a W vacancy in a stack of amorphous HfO2 between W(110) electrodes with 6.2 more O per nm², in the electrode's outer plane at interface 1, at a site bonded to 2 O + 6 W, 8.8×10¹³ per cm² | DFT-r2SCAN (remark: one site in one model) | minimum W–W separation across the vacancy 2.68 Å
tetragonal (P42/nmc) Hf0.5Zr0.5O2 with Ga on 12.5% of the cation sites and compensating vacancies on 3.12% of the O sites, clamped to the polar phase's (111) plane at 0% biaxial strain, in its own lowest orientation, one quasi-random Hf14Zr14Ga4O62 cell | DFT-PBEsol (remark: not checked against measurements; the tetragonal cell is distorted, and is tetragonal only on average) | shortest edge length of the pseudo-cubic unit cell 5.039 Å | length of the middle pseudocubic axis 5.068 Å | longest edge of the pseudocubic cell 5.175 Å
diamond cubic Si (Fd-3m), Au on Si's site, charge 0, spin 1/2, about C1 symmetry, nucleus: Au with 4 Si at 2.38 to 2.44 Å, part of the defect, 2.44 Å from the atom with the most spin | DFT-HSE06 (remark: transition-metal guests' couplings missed their lab check; not the lowest state that a search found; the ground state is unsure; the orbital term is left out, and may be large) | ¹⁹⁷Au principal hyperfine coupling constant of smallest magnitude -7.07 MHz | middle-magnitude ¹⁹⁷Au hyperfine A-tensor eigenvalue -42.6 MHz | ¹⁹⁷Au principal hyperfine coupling constant of largest magnitude -80.5 MHz | core-polarization part of the isotropic ¹⁹⁷Au hyperfine coupling -4.11 MHz
dissociative (e,2e) ionization of gas-phase RuF2(CO)2 to CO⁺ and neutral RuF2(CO) | ωB97M-V//ωB97X-D3(BJ) (remark: not checked against measurements; a ground state's spin is unsure) | thermochemical threshold at 0 K 15.30 eV
one molybdenum atom on an unsupported 1T-TiS2 monolayer with two sulfur vacancies, one on each side, at the closest possible distance, at the relaxed adatom position | r2SCAN+rVV10 (remark: this method missed its lab check) | out-of-plane distance from the center plane of the sheet 1.85 Å
an isolated pair of neutral N and Si atoms, lowest electronic state found, spin-unrestricted | scalar-relativistic LDA (remark: unlike r2SCAN's) | net number of unpaired spins at a separation of 0.1 Å 1
amorphous-phase Ga2O3, O atom (bonded to 3 Ga; 2.57 Å from the defect) at an O vacancy holding one H (charge +1; as H on metal; the missing O was bonded to 3 Ga; nearest metals Ga at 1.8 Å, Ga at 1.9 Å, Ga at 2.4 Å, Ga at 3.3 Å and Ga at 3.6 Å) | HSE06 on r2SCAN geometries (remark: such values missed their lab check; a learned potential made the glass) | C_Q(¹⁷O) 4.61 MHz
α-Al2O3 (R-3c), F on O's site next to a vacancy of O, charge 0, spin 1/2, about C1 symmetry | DD-PBE0 on HSE06 geometries | total spin population on the Al atoms 0.69 electrons | total spin population on the F atoms 0.09 electrons | total spin population on the O atoms 0.22 electrons
amorphous In-Ga mixed oxide with a molar In-to-Ga ratio of 1:1, O atom (bonded to 2 In and 1 Ga; 2.83 Å from the defect) at an O vacancy (charge 0; the missing O was bonded to 1 In and 2 Ga; nearest metals Ga at 1.5 Å, Ga at 1.6 Å, In at 2.3 Å, In at 3.5 Å and Ga at 3.6 Å) | HSE06 on r2SCAN geometries (remark: such values missed their lab check; a learned potential made the glass; includes a lasting rearrangement of the glass) | C_Q(¹⁷O) 6.08 MHz
one Fe adatom on unsupported graphene with a tri-vacancy | r2SCAN+rVV10 (remark: not checked against measurements; the atom falls into the opening, which then holds it; leaving the opening costs more) | permeation barrier across the sheet, referenced to the landing site 0.00 eV
missing germanium atom near the interface of pseudomorphic Si0.5Ge0.5 on Si(001), 0.7 Å into the Si0.5Ge0.5 from interface 1, at a site bonded to 1 Ge + 3 Si, Fermi level at the VBM of Si0.5Ge0.5, against Ge | DFT-HSE06 (remark: one site in one model; includes a wider rearrangement of the stack; not checked against measurements) | formation energy of the defect with charge q = -2 4.10 eV
Mo3Al (Pm-3n, No. 223), O hopping between interstitial positions | PBEsol + harmonic transition-state theory on rescaled r2SCAN geometries and vibrations (remark: not checked against measurements) | log₁₀[D(100 °C)/(m² s⁻¹)] -11.0 | log₁₀[D(400 °C)/(m² s⁻¹)] -9.0 | log₁₀[D(800 °C)/(m² s⁻¹)] -8.2 | Arrhenius activation energy Ea of diffusion at 400 °C 0.32 eV | common logarithm of the diffusion frequency factor D₀ in m²/s at 400 °C -6.6
4H-SiC, La_{Si} defect, defects of charge -1 on quasi-cubic Si sites of the 4H lattice, mean over crystal directions, ignoring scattering by free carriers | r2SCAN + T-matrix and Boltzmann transport (remark: this method missed its lab check on dopants that give free carriers; the defect's scattering is probably a little low) | κ_lat(300 K) at a defect concentration of 1×10¹⁷ cm⁻³ 425 W/mK | lattice thermal conductivity at 300 K for a defect concentration of 1 × 10¹⁸ cm⁻³ 399 W/mK | κph (T = 300 K, n_def = 1 × 10¹⁹ cm⁻³) 296 W/mK | kph (300 K, defect conc. 1e20 cm⁻³) 129 W/mK
isolated neutral Ni–Rb diatomic system, lowest state found, E(AB) − E(A) − E(B) | scalar-relativistic Hartree-Fock (remark: not checked against measurements) | E_int at R = 1.2 Å 46.03 eV | E_int at R = 1.3 Å 30.94 eV | E_int at R = 1.4 Å 21.39 eV | E_int at R = 1.5 Å 15.39 eV | E_int at R = 1.6 Å 11.64 eV | E_int at R = 1.8 Å 6.953 eV
dissociation of adsorbed CH3C(C)CHC(CH)CH3 into adsorbed CH3C(CH)CHC(C)CH2 and H on Ru(10-15) | r2SCAN+rVV10//rev-vdW-DF2 (remark: not checked against measurements) | reaction energy with each species adsorbed separately -0.32 eV
B2 RuGa | r2SCAN (VASP) (remark: not checked against measurements) | G/A (ballistic) across (001) 1.24 ×10¹⁵ S/m² | G/A (ballistic) across (110) 1.29 ×10¹⁵ S/m² | G/A (ballistic) across (111) 1.30 ×10¹⁵ S/m² | average Sharvin conductance per unit area over all plane orientations 1.29 ×10¹⁵ S/m²